According to CAM-B3LYP, monoclinic BaHfAsPO$_8$ (space group Cm) (remark: doubtful: it includes the strain energy of another functional's geometry) has an alloy formation enthalpy from the C2/m parent compounds BaHfP$_2$O$_8$ and BaHfAs$_2$O$_8$ of 5.116 meV/atom.